DFT results

crystal, theory, area-specific resistance (ASR) [fΩ m²]
Σ11(113) CSL boundary in Cu with S occupying interstice 1 in a 2-fold enlarged cell, "LDA (SIESTA, on a learned potential's structure, single-ζ)", 0.9219
S-segregated Σ13(510) molybdenum grain boundary (interstitial position 1), "LDA (SIESTA, unrelaxed, basis: double-ζ polarised, transmission mesh ang: 130)", 0.6759